First-principles data

hybrid DFT (HSE06) gives BaSCl [C2/m] a mean distance from the Cl site to its 4 nearest neighbours of 3.092 Å.